First-principles data

Formula  Space group  Case  Theory  Remark  Result
monoclinic ordered Hf1.5Zr2.5C2SO  Pm  -  DFT-PBEsol  -  density of states within about 0.4 eV of the Fermi energy 0.287 states/eV per atom
Al3B3Sb4As2  P3m1  -1.6% biaxial strain in the (0001) plane  DFT-PBEsol  -  density of states within about 0.4 eV of the Fermi energy 0.170 states/eV per atom; E_strain 3.031 meV/atom; direction-averaged in-plane stress σ_ip (positive for tension) -1.523 GPa
rhombohedral Mn2Pd4InSn  R-3m  ferromagnetic  DFT (LDA)  -  density of states within about 0.4 eV of the Fermi energy 0.514 states/eV per atom; degree of spin polarisation around E_F -24.77 %; maximum local spin moment 3.649 μ_B
rhombohedral ScZr3Co8  R3m  -  BLYP  -  density of states within about 0.4 eV of the Fermi energy 1.242 states/eV per atom
orthorhombic CuNbMo14  Cmmm  external pressure of 8 GPa  WC  -  density of states within about 0.4 eV of the Fermi energy 0.678 states/eV per atom
monoclinic Sc2Pd4ZnIn  C2/m  R-3m ordering  DFT-PBEsol  -  density of states within about 0.4 eV of the Fermi energy 0.549 states/eV per atom
La4Zr3ScBi2Sb2  C2  -  DFT-HSE06  -  density of states within about 0.4 eV of the Fermi energy 1.034 states/eV per atom
orthorhombic AgCuHgGeSe4  Ama2  uniaxial strain ∥ [100]: -2.4%  DFT-PBEsol  -  density of states within about 0.4 eV of the Fermi energy 0.377 states/eV per atom; E_strain 1.641 meV/atom; axial stress under uniaxial loading (tensile positive) -0.827 GPa
monoclinic ordered Hf0.5Ti0.5ZrPtSi3  Cm  -  DFT (LDA)  -  density of states within about 0.4 eV of the Fermi energy 0.533 states/eV per atom
orthorhombic ScMn2B6  Immm  (010)-layered antiferromagnetic order  DFT-PBEsol  -  density of states within about 0.4 eV of the Fermi energy 0.401 states/eV per atom; maximum local spin moment 0.735 μ_B; total energy relative to the ferromagnetically initialized calculation -5.49 meV per Mn atom
tetragonal RuNi2Pt2Pd  P4mm  -  DFT-PBEsol  -  density of states within about 0.4 eV of the Fermi energy 1.431 states/eV per atom; degree of spin polarisation around E_F -14.67 %; maximum local spin moment 0.589 μ_B; energy relative to the I-4m2 ordering 4.200 meV/atom
tetragonal Cr2PtCu  P4/mmm  -  DFT-PBEsol  -  density of states within about 0.4 eV of the Fermi energy 0.997 states/eV per atom; maximum local spin moment 2.025 μ_B
Mn3Al5  Cmmm  +1.5% biaxial strain in the (001) plane, other dimensions held  DFT-r2SCAN  -  density of states within about 0.4 eV of the Fermi energy 0.375 states/eV per atom; maximum local spin moment 3.074 μ_B
orthorhombic VCoGe  Pnma  biaxially strained by -2.4% in the (001) plane  MS2  doubtful: the average over energy may be far from the value at the Fermi level itself, and can even change the other way  density of states within about 0.4 eV of the Fermi energy 0.706 states/eV per atom
orthorhombic Ti5Co6Ni  Immm  [010]–[100] shear strain: +1.5%  DFT-r2SCAN  -  density of states within about 0.4 eV of the Fermi energy 0.738 states/eV per atom; E_strain 0.634 meV/atom; shear stress σ_s 1.098 GPa
trigonal Ge3Si2C  P3m1  external pressure of 4 GPa  DFT-r2SCAN  -  density of states within about 0.4 eV of the Fermi energy 0.114 states/eV per atom
hexagonal ordered Hf0.5Zr0.5Sb0.5As0.5  P-6m2  -  mBEEF  -  density of states within about 0.4 eV of the Fermi energy 0.273 states/eV per atom
orthorhombic Mn4FeCoAl6  Amm2  -  DFT-r2SCAN  doubtful  density of states within about 0.4 eV of the Fermi energy 0.631 states/eV per atom; degree of spin polarisation around E_F -27.74 %; maximum local spin moment 2.816 μ_B
orthorhombic Ti2PtSiGe  Pmc21  -  HISS+SOC  -  density of states within about 0.4 eV of the Fermi energy 0.383 states/eV per atom
AgCd5  I4/mcm  -  DFT (LDA)  -  density of states within about 0.4 eV of the Fermi energy 0.319 states/eV per atom
monoclinic Ga4GeSe3  P2/c  -  DFT-r2SCAN  -  density of states within about 0.4 eV of the Fermi energy 0.239 states/eV per atom
orthorhombic Au3NbTe4  Ima2  -  DFT-PBEsol  -  density of states within about 0.4 eV of the Fermi energy 0.482 states/eV per atom; energy relative to the P-43m ordering 160.6 meV/atom
tetragonal Zr5Al3  I4/mcm  uniaxial strain ∥ [001]: -0.75%  DFT-PBEsol  doubtful: the average over energy may be far from the value at the Fermi level itself, and can even change the other way  density of states within about 0.4 eV of the Fermi energy 1.096 states/eV per atom
trigonal Ti4SnSe6Te4  P3m1  -  DFT-r2SCAN  -  density of states within about 0.4 eV of the Fermi energy 0.433 states/eV per atom
monoclinic ordered TaTe1.75S0.25  Pm  -  r2SCAN+rVV10  -  density of states within about 0.4 eV of the Fermi energy 0.497 states/eV per atom
Sb6SeS5  P1  at 1 GPa  HSE06+D3(BJ)  -  density of states within about 0.4 eV of the Fermi energy 0.063 states/eV per atom
trigonal ordered SnZnSe1.75Te0.25  P3m1  -  DFT-PBEsol  -  density of states within about 0.4 eV of the Fermi energy 0.223 states/eV per atom
monoclinic ordered PdTe0.5Se1.5  Pc  biaxially strained by -0.75% in the (010) plane  rev-vdW-DF2  -  density of states within about 0.4 eV of the Fermi energy 0.582 states/eV per atom; E_strain 0.680 meV/atom; direction-averaged in-plane stress σ_ip (positive for tension) -0.617 GPa
orthorhombic PbCu2O3  Pmmn  -  MS0  -  density of states within about 0.4 eV of the Fermi energy 0.307 states/eV per atom
monoclinic CrTi2NbN4  Cm  parallel (FM) spin order  DFT-r2SCAN  -  density of states within about 0.4 eV of the Fermi energy 0.390 states/eV per atom; degree of spin polarisation around E_F 0.76 %; maximum local spin moment 2.299 μ_B
trigonal SnF2O3S2  P3121  -  rev-vdW-DF2  -  density of states within about 0.4 eV of the Fermi energy 0.100 states/eV per atom
orthorhombic Ta11Cr  Cmmm  -  AM05  -  density of states within about 0.4 eV of the Fermi energy 1.252 states/eV per atom